First-principles data

* Heusler LiNi2Sn(1 1 1) slab, spin polarisation off: DFT (r2SCAN) electron work function 3.06 eV
* Mg3MoN4(1 2 0) slab (Pmn21): DFT (r2SCAN) surface energy γ 1.33 J m⁻²
* V2Cu3Sb4 (P63/mmc): DFT (r2SCAN) shear modulus 54 GPa, Young's modulus (Y) 136 GPa
* CdFeCl4 (P-42c): r2SCAN+U+rVV10 incompressibility 16 GPa
* BiInTe (Pnma): DFT (r2SCAN) splitting between the top two valence bands at the VBM 0.64 eV
* SrIrGa3 (I4mm), (101) surface: DFT (r2SCAN) surface energy γ 1.07 J m⁻²
* cristobalite-type BAsO4 (I-4), (100) surface: r2SCAN+rVV10 semilocal EA 4.89 eV, ionization potential (semilocal DFT) 10.35 eV
* Li4Fe3Cr3Nb2O16 (Cm): r2SCAN+U volume per atom 10.3 Å³ per atom